compound, system, theory, remark, reaction energy per molecule relative to the uncoated surface and gas-phase molecules (negative = favorable) [eV]
bare monoclinic HfO2(001), "ordered monolayer of the phosphonic acid C18H39O3P (R-PO(OH)2 → RPO3H* + H*, R = octadecyl, H* on a surface anion), 2.53 molecules per nm², 2 per cell", optB88-vdW on rev-vdW-DF2 geometries, "not checked against measurements; protons moved, so the layer isn't quite the equation's product; includes a rearrangement of the surface", -5.76